Simulation summary

When BaCu3Sn4O12 (space group Im-3) is calculated with r2SCAN+U, the net moment is 0.15 μB/atom.
We ran DFT-r2SCAN on RbYP₂O₇ (space group P2₁/c) and found that its net moment is 0.00 μB/atom.
We ran a search for hops corrected in HSE06 (with a learned potential, which alone relaxed some or all structures) on SrInReO₆ (space group P3̄1c) (ion: Cu, by: interstitial, directions: 1) and found that its migration barrier for interstitial Cu along the easiest path, by HSE06 is 0.159 eV.
When the (110) surface of Sr23CaSn4O32 (space group Cmmm) is calculated with DFT-r2SCAN, the surface energy is 0.61 J/m2.
We ran DFT-r2SCAN on Ti₂CrPd (space group P4/mmm) and found that its energy of formation is -0.31 eV/atom.
When LaFe₄Al₈ (space group I4/mmm) is calculated with r2SCAN, quasi-harmonic to first order, the mean linear thermal expansion at 300 K by r2SCAN is 11.6 10⁻⁶/K, the mean linear thermal expansion from 300 to 1000 K by r2SCAN is 12.5 10⁻⁶/K, the mean Grüneisen parameter at 300 K by r2SCAN is 1.48 and the thermal pressure coefficient at 300 K by r2SCAN is 3.62 MPa/K.
When Ge on As's site in As16S17 (space group P1) is calculated with r2SCAN+rVV10, against HSE06's band edges, the defect's deepest level, from the nearer band edge is 0.84 eV, the defect's donor level, below the conduction-band bottom is 1.69 eV, the defect's acceptor level, above the valence-band top is 0.84 eV, the defect's classical barrier to capture is 0.68 eV and the peak energy of the acceptor's emission is 1.20 eV.
When InAsTe3 (space group P21/m) (start: HSE06) is calculated with GW (G0W0 from HSE06), the computed band gap is 0.12 eV.
We ran a hydrogen-like model (on r2SCAN's band mass) on gallium on the beryllium site in BeGeAsP (space group Cc) (remark: a hydrogen-like estimate) and found that its defect's donor level by HSE06, below the conduction-band bottom is 0.04 eV and its defect's deepest level by HSE06, from the nearer band edge is 0.04 eV.
When Cu₂AlBSe₄ (space group I4̄) is calculated with DFT-HSE06, the computed band gap is 2.65 eV.
When the (111) surface of La₃Tl (space group Pm3̄m) is calculated with DFT-r2SCAN, the work function is 3.12 eV.
We ran DFT-r2SCAN on tetragonal WSi2 (space group I4/mmm) and found that its energy of formation is -0.30 eV/atom. Experimentally, WSi2 (I4/mmm) has a formation enthalpy of -94.1 kJ/mol (298 K).